Computed values

At the r2SCAN level, MgS2 (space group Pa-3) (at a temperature of 600 K) shows a lattice thermal conductivity of 5.4 W/(m·K), a phonon thermal conductivity of the isotopically pure crystal of 5.5 W/(m·K), a lattice thermal conductivity at a grain size of 100 nm of 4.4 W/(m·K), a lattice contribution to the thermal diffusivity of 2.6 mm²/s, a volumetric heat capacity at constant volume of 2.11 MJ/(m³ K) and a heat-capacity-weighted phonon–phonon linewidth in per cent of frequency of 3.3.

At the HSE06+SOC level, electrons in MgZn2S3 (space group Imm2) shows a Seebeck coefficient at 300 K and a carrier concentration of 1e+18 cm⁻³ of -302 μV/K, a Seebeck coefficient at 300 K and a carrier concentration of 1e+19 cm⁻³ of -127 μV/K and a Seebeck coefficient at 300 K and a carrier concentration of 1e+20 cm⁻³ of -33 μV/K.

At the r2SCAN+rVV10 level, OsY4Br4 (space group C2/c) shows an average volume per atom of 28.3 Å^3/atom.

At the r2SCAN level, WMgYNaO6 (space group P21) shows an average self-force constant of Na of 56 N/m, an average self-force constant of Y of 222 N/m, an average self-force constant of Mg of 168 N/m, an average self-force constant of W of 712 N/m and an average self-force constant of O of 229 N/m.